compound  system  method  remark  result
aqueous-phase complexation reaction Hf(OH)₄(H₂O)₂ + C₆H₉N₃O₂ ⇌ Hf(C₆H₈N₃O₂)(OH)₃(H₂O) + 2 H₂O  ligand, in any protonation state: L-histidinate  r²SCAN-D4/SMD//B3LYP-D4 with 12 explicit outer waters  not checked against measurements, and ωB97M-V/SMD's mean absolute error on binding constants is 2.5 log units  log10 of the equilibrium constant at 25 °C 1.9
reaction AlH2(Cp)* → AlH(Cp)* + H* on Al-terminated NiAl(100)  -  harmonic transition-state theory on optB88-vdW//rev-vdW-DF2  the same calculation in rev-vdW-DF2 missed its lab check on barriers; an adsorbate's ring lies on the surface, and has nearly left its metal  log10 of the forward rate constant in s⁻¹ (200 °C) 6.7; log10 of the forward rate constant in s⁻¹ (300 °C) 7.9; log10 of the forward rate constant in s⁻¹ (400 °C) 8.8; log10 of the backward rate constant in s⁻¹ (300 °C, per site at unit coverages) 6.3
otherwise H-covered Si(110)  band of the antisymmetric C-H stretch of CH3 bonded to Si (2 modes per cell) at the reacting site before the step SiH2CH3* → SiH* + CH4(g) (at two bonded surface atoms (Si-SiH2CH3 and Si-H)), 1.3 nm² cell  r²SCAN+rVV10  not checked against measurements  infrared intensity (per cell, field normal to the surface) 1.4 km/mol
interstitial H near the a-HfO₂/a-SiO₂ interface  5.5 Å inside a-HfO₂ from interface 2, coordinated by 1 O (q = +2) or 3 Hf (q = -1), EF = EV of a-HfO₂, H₂ molecule reference  HISS  one site in one model; its depth differs with its charge; not checked against measurements  formation energy (charge -1) 5.02 eV
HfF₄ (1̄11)  reaction Hf(CH3)* + F* + Al(CH3)3(g) → Hf(CH3)2* + AlF(CH3)2(g) at a top Hf atom (originally bonded to 6 F), cell area 1.78 nm²  RPBE//r²SCAN+rVV10  not checked against measurements  reaction energy of the ligand's uptake 0.42 eV
am-In₂O₃  In atom (bonded to 6 O at 2.13 to 2.28 Å), undefected host, quenched structure no. 6  LAK on r²SCAN geometries  such values missed their lab check, which had only other elements; a learned potential made the glass  quadrupole coupling C_Q of ¹¹⁵In 132 MHz
Hf(MeCp)(CH3) adsorbed on Si-terminated HfSi(210) (axes b < c < a)  -  rev-vdW-DF2  -  shortest bond from adsorbate Hf to surface Si 2.56 Å; shortest bond from adsorbate Hf to surface Hf 3.08 Å; shortest bond from adsorbate C to surface Hf 2.51 Å; shortest bond from adsorbate H to surface Hf 2.24 Å; longest Hf-C bond length within the adsorbate 2.52 Å; longest C-C bond length within the adsorbate 1.50 Å
H_i in a-Ga-Zn-O (Ga:Zn = 2:1)  number of atoms: 168, sample index: 8  DD-PBE0 + transition-state theory with r²SCAN prefactors  a learned potential made the glass; the activation energy is too high, to judge by measurements  log10 of the defect's diffusivity in cm²/s (at 300 °C, Fermi level at the conduction band minimum, with trapping at charge -1) -20.8; log10 of the defect's diffusivity in cm²/s (at 400 °C, Fermi level at the conduction band minimum, with trapping at charge -1) -17.9